Calculated properties

When the point defect Zn_Si in 4H-SiC (4H, hexagonal silicon site, -2 charge state, defect density 1e20 cm⁻³, electron-phonon scattering neglected) is calculated with HSE06 (partly with r2SCAN force constants) + T-matrix and Boltzmann transport (remark: the same calculation in r2SCAN missed its lab check on dopants that give free carriers; the defect's scattering is probably a little low; from a small supercell, whose images affect the defect strongly), the lattice thermal conductivity at 300 K (perpendicular to c) is 223 W/(m K) and the lattice thermal conductivity at 300 K (along c) is 195 W/(m K).